Simulation summary

When Mg<sub>4</sub>La<sub>4</sub>Bi<sub>3</sub>SbO<sub>2</sub> [Amm2] is calculated with DFT-HSE06, the mean atomic volume is 24.0 Å³ per atom.